First-principles data

1. Janus SnSeS (P3m1): r2SCAN+rVV10 computed minimum vertical gap between the valence and conduction bands 1.73 eV
2. Sc3AsTe3 (P21/m, no. 11), (001) facet: r2SCAN+rVV10 E_surf 0.39 J m-2
3. RePO5 (C2/c), (010) surface: r2SCAN E_surf 0.81 J m-2
4. Cu4TiTe4 (I-42m, no. 121), (105) facet: r2SCAN+rVV10 E_surf 0.65 J m-2
5. MgTi4Co5 (P4/mmm): r2SCAN (remark: the magnetic order is undecided) net magnetic moment μ 0.33 μB per atom
6. Er6C3Te2 (C2/m, no. 12): r2SCAN (remark: 4f moments left out; the magnetic order is undecided) net magnetic moment μ 0.11 μB per atom
7. LaBiSe (P4/nmm, no. 129): r2SCAN ρ_calc 7.92 g cm⁻³, decomposition energy (negative if stable) 6 meV atom⁻¹, cohesive energy 4.56 eV atom⁻¹, density of states at the Fermi level 0.05 per eV per atom
8. LaPdSiH (P4/nmm, no. 129): HSE06 computed band gap 0.00 eV
9. B2S3 (P21/c, no. 14): G0W0 with the Bethe-Salpeter equation (from r2SCAN) (remark: estimated for the indirect exciton, with the direct one at 3.22 eV) computed G0W0+BSE optical gap 2.76 eV [measured: B2S3 (phase not stated): band gap = 3.7 eV]
10. Cu2HgSiS4 (Pmn21): HSE06 cell volume per atom 19.5 Å3/atom
11. ZnAl2GeN4 (I-42m, no. 121): r2SCAN+rVV10, Reuss's bound at 300 K KR (300 K, r2SCAN+rVV10) 196.8 GPa
12. CaBi2O4 (C2/m, no. 12): HSE06+D3 computed minimum vertical gap between the valence and conduction bands 3.27 eV, ρ_calc 7.55 g cm⁻³, decomposition energy (negative if stable) 31 meV atom⁻¹
13. Nd3Co2B2N3 (I4/mmm, no. 139), (001) facet, no spin: r2SCAN E_surf 1.01 J m-2
14. MgPd2 (Pnma, no. 62): r2SCAN net magnetic moment μ 0.00 μB per atom
15. pre-perovskite PbTiO3 (I4/m): HSE06 computed band gap 3.61 eV
16. ilmenite-type ZnSnO3 (R-3): r2SCAN+U net magnetic moment μ 0.00 μB per atom